DFT results

L21 Co2MnSb, (210) surface
functional: r²SCAN
electron work function: 4.1 eV

Mg2Ni3Si Laves phase, (01-15) surface, no spin
functional: r²SCAN
electron work function: 4.1 eV

MgPt5As (P4/mmm), (001) surface
functional: r²SCAN
electron work function: 5.2 eV

Sm3GaC (Pnma, orthorhombic), (100) surface
functional: r²SCAN
electron work function: 2.2 eV

AgSn2Se3 (C2/m), (11-1) surface
functional: r2SCAN+rVV10
electron work function: 4.7 eV

Ti3CuO (Cmcm, orthorhombic), (130) surface
functional: r²SCAN
electron work function: 3.8 eV

ZrAu3 (Pmmn, orthorhombic), (001) surface
functional: PBEsol
electron work function: 4.7 eV

Mn4Al11 (P-1), (10-2) surface
functional: r²SCAN
electron work function: 4.2 eV

W6Fe7 (R-3m), (10-14) surface
functional: r²SCAN
electron work function: 4.4 eV

TaGe (P213), (110) surface
functional: r²SCAN
electron work function: 4.7 eV

Sr2InGe3 (Pnma, orthorhombic), (210) surface
functional: r²SCAN
electron work function: 3.6 eV

BaIn4 (I4/mmm, tetragonal), (101) surface
functional: r²SCAN
electron work function: 3.0 eV

orthorhombic molybdenum nickel boride, (010) surface, no spin
functional: PBEsol
electron work function: 5.2 eV

NiCuSb2 (P-3m1, trigonal), (01-12) surface, no spin
functional: r²SCAN
electron work function: 4.6 eV

C11b niobium disilicide, (103) surface
functional: r²SCAN
electron work function: 4.4 eV
measured: NbSi2 (P6222): work function = 4.18 eV (298 K)

Y2MgCu2 (P4/mbm, tetragonal), (111) surface
functional: r²SCAN
electron work function: 3.3 eV